r²SCAN gives Eu$_2$AlSbO$_7$ [Imma] a μ$_{0M}$ of 1.05 T.

r²SCAN predicts that Ni$_5$CuGa$_2$ [Pbam] has a μ$_{0M}$ of 0.11 T and a spin polarization at the Fermi level of -62 %.

r²SCAN predicts that La$_3$NiRu [Pmmn] has a μ$_{0M}$ of 0.047 T and a spin polarization at the Fermi level of -2 %.

r²SCAN predicts that BaPdSbO6 [P312] has a μ$_{0M}$ of 0.083 T and a spin polarization at the Fermi level of -100 %.

r2SCAN+rVV10 predicts that Na$_3$AmBr$_6$ [R3] has a μ$_{0M}$ of 0.23 T.

r²SCAN gives Zr$_3$Fe$_8$Zn [R3m] a μ$_{0M}$ of 1.01 T and a spin polarization at the Fermi level of -27 %.

r2SCAN+U predicts that 12R-Cs$_2$NaCrF$_6$ has a μ$_{0M}$ of 0.21 T.

r²SCAN predicts that Ba$_4$SrIn$_2$ [R$\bar{3}$m] has a μ$_{0M}$ of 0.022 T and a spin polarization at the Fermi level of 21 %.

r2SCAN+U gives Ba$_3$Cr$_2$SbO$_9$ [Ama2] a μ$_{0M}$ of 0.29 T.

r2SCAN+U gives NiNpF$_6$ [Fm$\bar{3}$m] a μ$_{0M}$ of 0.40 T.

r2SCAN+rVV10 predicts that Na$_2$PuBr$_5$ [Cmcm] has a μ$_{0M}$ of 0.21 T.

r²SCAN predicts that Fe7GaN2 [Fm-3m] has a μ$_{0M}$ of 1.86 T and a spin polarization at the Fermi level of -73 %.